With HSE06 ΔSCF on r²SCAN+rVV10 geometries, we obtain for a surface Mg atom (bonded to 5 O, and to F of the adsorbate; 1.1 Å below the adsorbate-free surface's top heavy atom; Mg-O 1.99 to 2.16 Å, Mg-adsorbate F 1.96 Å) beside reacted WF6 (split into F5OW (with O from the slab, with no bond to the surface) and F (on Mg)) on hydroxylated MgO(111), with 13.1 bridging OH per nm² (coverage 1.09 per nm²) (remark: its lab check passed, but had no case like this; other products may be lower) a Mg 2p3/2 chemical shift referenced to the substrate's own Mg 2p3/2 line of 0.43 eV.